As measured, ZnP2 (P21/c) has a density of 3.55 g/cm³ (β, monoclinic). Within r²SCAN, beta-ZnP2 (P21/c) is found to have a calculated density of 3.59 g/cm³, an energy relative to the most stable decomposition products of -121 meV/atom and a cohesive energy of the solid of 3.08 eV atom⁻¹.

Measurements on MoB (Cmcm) find a density of 8.4 g/cm³ (β). CrB-type MoB was studied in r²SCAN, where its calculated density equals 8.60 g/cm³, its energy relative to the most stable decomposition products equals 12 meV/atom, its cohesive energy of the solid equals 6.41 eV atom⁻¹ and its DOS at EF equals 0.43 per eV per atom.

Experimentally, MgAl2O4 (Fd-3m) has a density of 3.57 g/cm³ and a cohesive energy of 6.101 eV per atom. Within r2SCAN+rVV10, MgAl2O4 spinel (Fd-3m) is found to have a calculated density of 3.59 g/cm³, an energy relative to the most stable decomposition products of -33 meV/atom and a cohesive energy of the solid of 6.26 eV atom⁻¹.

Measurements on Ba1 Cu2 S4 Sn1 (trigonal, P31) find a density of 4.616 g/cm³ (X-ray density from lattice parameters). Within r2SCAN+rVV10, Ba1 Cu2 S4 Sn1 (P3121) is found to have a calculated density of 4.66 g/cm³, an energy relative to the most stable decomposition products of -9 meV/atom and a cohesive energy of the solid of 4.26 eV atom⁻¹.